DFT results

PBEsol gives Nb$_3$CoNi$_4$Si$_4$ in Pm, monoclinic a density of 7.474 g/cm³, a mean distance to the nearest neighbour of 2.355 Å, a lattice constant a of 5.998 Å, a lattice constant b of 3.625 Å, a lattice constant c of 7.002 Å and a β of the conventional cell of 91.92 °.
PBE predicts that CuLi$_{3}$B$_{4}$C$_{4}$ in P2/m has a density of 3.017 g/cm³, a mean distance to the nearest neighbour of 1.803 Å, a lattice constant a of 4.768 Å, a lattice constant b of 2.765 Å, a lattice constant c of 7.458 Å and a β of the conventional cell of 100.6 °.
When CdSnCu2Se4 (tetragonal, I-42m) is measured, the density is 5.77 g/cm³. PBE+D3(BJ) predicts that CdSnCu$_2$Se$_4$ in C2, monoclinic has a density of 6.953 g/cm³, a mean distance to the nearest neighbour of 2.566 Å, a lattice constant a of 7.768 Å, a lattice constant b of 7.772 Å, a lattice constant c of 6.597 Å and a β of the conventional cell of 126.0 °.
rev-vdW-DF2 gives HfTaNbSe6 in P3m1 a density of 7.554 g/cm³, a mean distance to the nearest neighbour of 2.629 Å, a lattice constant a of 3.557 Å, a lattice constant c of 18.58 Å and a mean distance from the Ta site to its 6 nearest neighbours of 2.620 Å.
PBE gives ordered Zr$_{0.5}$Ti$_{0.5}$S$_2$ in P-4m2, tetragonal a density of 3.774 g/cm³, a mean distance to the nearest neighbour of 2.490 Å, a lattice constant a of 4.321 Å, a lattice constant c of 6.301 Å and a mean distance from the S site to its 2 nearest neighbours of 2.490 Å.
Measurements on Cu2CdSiTe4 (I-42m) find a density of 5.86 g/cm³ (stannite, 300 K, X-ray) and a = 6.12, c = 11.79 Å (tetragonal). r²SCAN predicts that stannite Cu$_2$CdSiTe$_4$ has a density of 5.764 g/cm³, a mean distance to the nearest neighbour of 2.596 Å, a lattice constant a of 6.148 Å, a lattice constant c of 11.86 Å and a mean distance from the Cd site to its 4 nearest neighbours of 2.843 Å.
r²SCAN gives ScTaO$_4$ in Cmc2$_1$, orthorhombic a density of 6.317 g/cm³, a mean distance to the nearest neighbour of 1.957 Å, a lattice constant a of 3.733 Å, a lattice constant b of 15.65 Å and a lattice constant c of 5.219 Å.
PBEsol predicts that GeNbCSn in Pmm2, orthorhombic (at a pressure of 4.5 GPa) has a density of 6.655 g/cm³, a mean distance to the nearest neighbour of 2.215 Å and a mean distance from the Nb site to its 2 nearest neighbours of 2.045 Å.
LDA gives PbTiO$_4$ in Cmmm, orthorhombic a density of 7.428 g/cm³, a mean distance to the nearest neighbour of 1.980 Å, a lattice constant a of 6.739 Å, a lattice constant b of 6.762 Å, a lattice constant c of 3.130 Å and a mean distance from the Ti site to its 6 nearest neighbours of 1.962 Å.
PBEsol gives LaScMn$_2$O$_6$ in P-3m1, trigonal a density of 5.204 g/cm³, a mean distance to the nearest neighbour of 1.973 Å, a lattice constant a of 3.601 Å, a lattice constant c of 11.07 Å and a mean distance from the La site to its 6 nearest neighbours of 2.355 Å.
PBEsol gives Be2Cd2SeTe3 in C2 a density of 5.663 g/cm³, a mean distance to the nearest neighbour of 2.422 Å, a lattice constant a of 12.87 Å, a lattice constant b of 6.010 Å, a lattice constant c of 5.985 Å and a β of the conventional cell of 116.8 °.
r²SCAN predicts that antiperovskite Ca$_3$PbO (+2% [110] uniaxial strain) has a density of 4.943 g/cm³, a mean distance to the nearest neighbour of 2.627 Å, a shortest distance from O to its first shell of neighbours of 2.413 Å, a longest distance from O to its first shell of neighbours of 2.445 Å and a mean transverse strain of -0.303 %.
PBE predicts that MnCrP$_2$ in P-3m1, trigonal has a density of 5.647 g/cm³, a mean distance to the nearest neighbour of 2.315 Å, a lattice constant a of 3.147 Å, a lattice constant c of 5.791 Å and a mean distance from the Cr site to its 6 nearest neighbours of 2.340 Å.
LDA gives ordered GeS$_{0.6}$Te$_{0.4}$ in I4/mmm, tetragonal a density of 5.528 g/cm³, a mean distance to the nearest neighbour of 2.634 Å, a lattice constant a of 3.944 Å, a lattice constant c of 27.60 Å and a mean distance from the Ge site to its 6 nearest neighbours of 2.783 Å.
PBEsol gives MgCd2ZnS4 in P3m1 a density of 4.040 g/cm³, a mean distance to the nearest neighbour of 2.426 Å, a lattice constant a of 4.003 Å, a lattice constant c of 13.11 Å and a mean distance from the S site to its 4 nearest neighbours of 2.456 Å.
PBEsol gives ScGa$_5$N$_6$ in Cm, monoclinic a density of 5.588 g/cm³, a mean distance to the nearest neighbour of 1.953 Å, a lattice constant a of 11.85 Å, a lattice constant b of 3.231 Å, a lattice constant c of 7.664 Å and a β of the conventional cell of 104.7 °.